DFT results

hydrogenated amorphous silicon, with 10% H (modelled as H12Si108), reaction Si-Si + HBr → Si-Br + H-Si of one molecule with one Si-Si bond, at one 2.33 Å bond picked for a low transition state, with the attacked Si bonded to 4 Si, and the leaving Si to 4 Si at angles of 89°, 111° and 134° to the bond
functional: transition-state theory on r2SCAN+rVV10
remark: not checked against measurements; a learned potential made the glass; other bonds change too; some cells of the glass have a lower form; may be several orders of magnitude too high; the attacked bond doesn't fully break; no tunnelling or back reaction
log₁₀ k$_{eff}$ (effective rate per bond in s⁻¹, equilibrium with 1 bar gas, 25 °C): 7.6